First-principles data

At the r²SCAN level, RbCdGaF6 (space group Imma) shows an energy spacing of the two uppermost valence bands of 0.30 eV.

According to r2SCAN+rVV10, K₃CeY₃Se₈ (space group R3̄m) has an energy spacing of the two uppermost valence bands of 0.00 eV.

At the r²SCAN level, HoBi₂O₄I (space group P4/mmm) shows an energy spacing of the two uppermost valence bands of 0.21 eV.

According to r²SCAN, YSc₃(BO₃)₄ (space group P1̄) has an energy spacing of the two uppermost valence bands of 0.03 eV.

According to r²SCAN, ordered W₀.₅Mo₀.₅O₃ (space group Amm2) has an energy spacing of the two uppermost valence bands of 0.01 eV.

According to r2SCAN+rVV10, Ba₁₀N₅Cl₄F (space group R3̄m) has an energy spacing of the two uppermost valence bands of 0.02 eV.

At the r2SCAN+rVV10 level, CsSrAsS₄ (space group P2₁/m) shows an energy spacing of the two uppermost valence bands of 0.03 eV.

At the r2SCAN+rVV10 level, Ba₅Ge₂Br₂ (space group Cmce) shows an energy spacing of the two uppermost valence bands of 0.00 eV.

According to r2SCAN+rVV10, Ba₄Te₃Br₂ (space group C2/m) has an energy spacing of the two uppermost valence bands of 0.01 eV.

At the r²SCAN level, BaGa2O4 (space group P6322) shows an energy spacing of the two uppermost valence bands of 0.00 eV.

According to r2SCAN+rVV10, K4CaCl6 (space group R-3c) has an energy spacing of the two uppermost valence bands of 0.00 eV.

According to r2SCAN+rVV10, Tl₃Bi₂SbSe₆ (space group C2/m) has an energy spacing of the two uppermost valence bands of 1.00 eV.